| crystal | symmetry | method | net moment [μB per atom] |
|---|---|---|---|
| TlWOCl4 | C2/m, monoclinic | r²SCAN+U+rVV10 | 0.00 |